First-principles data

1. cubic HfRhPdSn(110) in F-43m, cubic, 6.9 Å thick layer: r2SCAN+SOC (remark: doubtful: it includes the strain energy of another functional's geometry) surface energy 1.4 J/m2
2. tetragonal Mn8Co in I4/mmm, tetragonal: DFT-PBEsol (remark: not the ground state; doubtful) bulk modulus 310 GPa
3. tetragonal Ca5PdAg4(101) in P4/mmm, tetragonal, 7.1 Å thick layer: DFT (r2SCAN) work function 3.2 eV
4. hcp Ni in P63/mmc, hexagonal, Ir on a lattice site, 1/36 substitution: DFT-PBEsol density of states within about 0.4 eV of the Fermi level 1.612 states/eV per atom, spin polarisation near the Fermi level -66.30 %, largest spin moment on one atom 0.700 μB
5. Mg3CdZn3O7 in Cm: DFT (r2SCAN) calculated widest gap near the Fermi level 1.738 eV, calculated gap between filled and empty levels 1.738 eV
6. CdSnZn2Te4 in I-4, In substituting for Cd, 1 in 4: SevenNet-0 (machine-learned potential) substitution energy 0.4 eV
7. MgCdTe2 in C2/m, (010) surface, 10.5 Å film: BLYP (remark: doubtful) density of states within about 0.2 eV of the Fermi level 0.273 states/eV per atom
8. cubic K3Bi in Fm-3m, neutral Cu interstitial, 32-atom cell, K-rich: PET-OMat-S (machine-learned potential) defect formation energy 1.2 eV
9. orthorhombic Ba3Rh3Cu2IrSn6 in F222, orthorhombic: DFT-PBEsol (remark: doubtful: it relaxed to a cell whose proportions differ from the given one's by over 8%) energy of formation -0.5 eV/atom
10. tetragonal Cd4HgSe5(100) in I-4m2, tetragonal, 4.3 Å thick layer: hybrid DFT (HSE06) calculated band gap 2.4 eV
11. monoclinic AgCdInS3 in Cm, monoclinic: PET-OMat-S (machine-learned potential) volume 26 Å³/atom
12. Ta5W4Ru, (110) film, about 9 Å thick, with Co for the outermost Ru: HSEsol density of states within about 0.2 eV of the Fermi level 0.616 states/eV per atom